[vdW-DF-C09] half-Heusler ScAuSn(110) surface (No. 216), thickness t = 11.3 Å: work function = 4.02 eV
[MACE-MPA-0 (machine-learned potential)] orthorhombic Ni3PtPd2Au2 (No. 42): volume = 14.6 Å3/atom
[DFT-PBE] NiSi2 (Fm-3m), (111) surface, 9.3 Å film (remark: doubtful: it includes the strain energy of another functional's geometry): surface energy per unit area = 0.99 J/m2
[r2SCAN+D3(BJ)] monoclinic W2SSe3 (No. 12), freestanding sheet, 1 ML: direction-averaged hole mass m_h (harmonic mean) = 0.423 m₀